DFT results

[binary-encounter-Bethe (BEB) theory on Hartree-Fock orbitals with an ωB97M-V threshold] gaseous VI3, name: vanadium triiodide (remark: not checked against measurements; its ionization threshold is unsure; Hartree-Fock's electronic state may differ from DFT's): total electron-impact ionization cross section at 70 eV = 17.8 Å², total electron-impact ionization cross section at 100 eV = 16.4 Å², total electron-impact ionization cross section at 200 eV = 12.1 Å², total electron-impact ionization cross section at 500 eV = 6.78 Å², total electron-impact ionization cross section at 1000 eV = 4.03 Å²
[binary-encounter-Bethe (BEB) theory on Hartree-Fock orbitals with an ωB97M-V threshold] gaseous AlBrI2, name: bromodiiodoaluminium (remark: not checked against measurements): total electron-impact ionization cross section at 70 eV = 16.3 Å², total electron-impact ionization cross section at 100 eV = 14.9 Å², total electron-impact ionization cross section at 200 eV = 10.8 Å², total electron-impact ionization cross section at 500 eV = 5.90 Å², total electron-impact ionization cross section at 1000 eV = 3.48 Å²
[binary-encounter-Bethe (BEB) theory on Hartree-Fock orbitals with an ωB97M-V threshold] gaseous Hf(SiCl3)Cl3, name: trichloro(trichlorosilyl)hafnium (remark: not checked against measurements; Hartree-Fock's electronic state may differ from DFT's): total electron-impact ionization cross section at 70 eV = 23.5 Å², total electron-impact ionization cross section at 100 eV = 22.6 Å², total electron-impact ionization cross section at 200 eV = 17.6 Å², total electron-impact ionization cross section at 500 eV = 10.2 Å², total electron-impact ionization cross section at 1000 eV = 6.10 Å²
[binary-encounter-Bethe (BEB) theory on Hartree-Fock orbitals with an ωB97M-V threshold] gaseous SbH2(NHMe), name: dihydrido(methylamido)antimony (remark: not checked against measurements): total electron-impact ionization cross section at 70 eV = 10.6 Å², total electron-impact ionization cross section at 100 eV = 10.0 Å², total electron-impact ionization cross section at 200 eV = 7.65 Å², total electron-impact ionization cross section at 500 eV = 4.35 Å², total electron-impact ionization cross section at 1000 eV = 2.60 Å²